DFT results

Crystal & System & Theory & Remark & Result \\
\hline
In-Ga-Zn oxide (amorphous, 2:1:2 metal atomic ratio) & O atom (bonded to 3 In and 1 Zn; 3.87 Å from the defect) at two interstitial H from a split H2 (charge 0; as one H on metal and a hydroxyl; the metals nearest to either H are Zn at 1.6 Å, In at 2.7 Å, In at 2.8 Å, Zn at 2.8 Å and In at 3.1 Å) & DFT-r2SCAN & such values missed their lab check; a learned potential made the glass & ¹⁷O quadrupolar coupling constant C_Q 2.20 MHz; asymmetry parameter η of the electric field gradient tensor 0.54 \\
a-Ga-Zn-O (cation ratio Ga:Zn = 1:1) & O atom (bonded to 2 Ga and 1 Zn; 3.25 Å from the defect) at an O vacancy holding one H (charge +1; as H on metal; the missing O was bonded to 1 Ga and 3 Zn; nearest metals Zn at 1.9 Å, Zn at 1.9 Å, Ga at 2.0 Å, Zn at 2.4 Å and Zn at 3.7 Å) & LAK on r²SCAN geometries & such values missed their lab check; a learned potential made the glass; the sign means little, as η is near 1 & ¹⁷O quadrupolar coupling constant C_Q 4.14 MHz \\
a-In-Zn-O (cation ratio In:Zn = 1:3) & O atom (bonded to 1 In and 3 Zn; 2.80 Å from the defect) at interstitial H (charge +1; as a hydroxyl; nearest metals Zn at 2.3 Å, Zn at 2.4 Å, In at 2.7 Å, Zn at 2.9 Å and Zn at 3.2 Å) & DFT-r2SCAN & such values missed their lab check; a learned potential made the glass; includes a lasting rearrangement of the glass & ¹⁷O quadrupolar coupling constant C_Q 2.41 MHz; asymmetry parameter η of the electric field gradient tensor 0.88 \\
a-In-Ga-O (cation ratio In:Ga = 1:5) & O atom (bonded to 3 Ga at 1.82 to 1.88 Å) (the lower in coupling of 2 such), defect-free quenched configuration #4 & LAK on r²SCAN geometries & such values missed their lab check; a learned potential made the glass & ¹⁷O quadrupolar coupling constant C_Q 3.92 MHz \\
a-In-Ga-O (cation ratio In:Ga = 2:1) & O atom (bonded to 2 In and 1 Ga at 1.85 to 2.18 Å), defect-free quenched configuration #5 & r²SCAN with semicore states & such values missed their lab check; a learned potential made the glass & ¹⁷O quadrupolar coupling constant C_Q 4.71 MHz \\
Ga2O3 in the amorphous state & O atom (bonded to 3 Ga at 1.86 to 1.90 Å) (the lower in coupling of 2 such), defect-free quenched configuration #8 & r²SCAN with semicore states & such values missed their lab check; a learned potential made the glass & ¹⁷O quadrupolar coupling constant C_Q 5.32 MHz \\
amorphous In-Ga-Zn oxide (In:Ga:Zn = 1:4:1) & O atom (bonded to 3 Ga; 2.83 Å from the defect) at an O vacancy holding one H (charge +1; as H on metal; the missing O was bonded to 2 Ga and 1 Zn; nearest metals Zn at 1.6 Å, Ga at 1.7 Å, Ga at 3.1 Å, Ga at 3.1 Å and Ga at 3.3 Å) & DFT-r2SCAN & such values missed their lab check; a learned potential made the glass & ¹⁷O quadrupolar coupling constant C_Q 6.55 MHz; asymmetry parameter η of the electric field gradient tensor 0.28 \\
a-In-Zn-O (cation ratio In:Zn = 1:5) & O atom (bonded to 1 In and 3 Zn at 1.95 to 2.18 Å), defect-free quenched configuration #4 & LAK on r²SCAN geometries & such values missed their lab check; a learned potential made the glass & ¹⁷O quadrupolar coupling constant C_Q 0.48 MHz \\